First-principles data

## MoTa2S5Se, neutral Se vacancy in a sheet, 36-atom host supercell
r²SCAN results
remark: doubtful
work function: 5.7 eV

## Bi2SrLi4 [R-3m], (10-10) slab, 6.9 Å thin film
TASK results
remark: doubtful
work function: 2.7 eV

## In3ZnSr4 [P4/mmm], (110) slab, 5.6 Å thin film
SOGGA results
work function: 2.7 eV

## MoW2Ta3 [P3m1], (11-20) slab, 9.1 Å thin film
PBEsol results
work function: 4.8 eV

## SrBa3 [P-6m2], (11-20) slab, 8.6 Å thin film
HSE06 results
work function: 2.3 eV

## Rh5Ta4, (100) film, ≈8-Å-thick layer, film plane {110} in the underlying cubic frame
MS-PBEl results
work function: 4.1 eV

## CoY3Te [P2_1/m], (010) slab, 3.9 Å thin film
HSE06 results
work function: 2.6 eV

## RhIr2 [I4_1/amd], (001) slab, 11.4 Å thin film
HSE06 results
work function: 5.5 eV